First-principles data

| crystal | symmetry | system | functional | result | observed |
|---|---|---|---|---|---|
| Mg3Zn4O7 | R3m | - | r²SCAN | volume 11.8 Å^3/atom | - |
| Al6GaBN8 | #216 | at a pressure of 3 GPa | GGA-PBEsol | lowest zone-center optical phonon frequency (negative if imaginary) 181.0 cm^-1; mean κ_lat (T = 300 K) 51.26 W/m·K; average κ_L at 300 K (isotopically pure) 52.84 W/m·K | - |
| SiC (silicon carbide) | #187 | at a pressure of 1 GPa | LDA (VWN) | theoretical E_g 1.64 eV | SiC (4H, P63mc) at ambient pressure: band gap = 3.25 eV (298 K) |
| Au2RbCsTe2Se4 | #5 | - | PET-OMat-S (machine-learned potential) | heat of formation -0.49 eV atom⁻¹ | - |
| HgMoO4 | C2/c | - | HSE06+BSE | binding energy E_b of the lowest-energy direct exciton 0.613 eV; refractive index at λ = 589 nm from the Bethe–Salpeter equation 2.385 | - |
| AgAu3 | #65 | - | r²SCAN | lattice parameter a 5.813 Å; b 8.268 Å; unit-cell parameter c 2.906 Å; mass per unit volume 16.62 g/cc; mean distance to the closest neighbouring atom 2.906 Å; mean separation ⟨d⟩ between gold and its 12 closest neighbors 2.912 Å | - |
| hexagonal Li3P | P63/mmc | - | SCAN | electron band mass 0.31 m_0 | - |
| GaRu2Nb | #225 | using the VRu2Ga cell parameters | HSE | density of states N(E) averaged over approximately E_F ± 0.2 eV 0.022 states/eV per atom | - |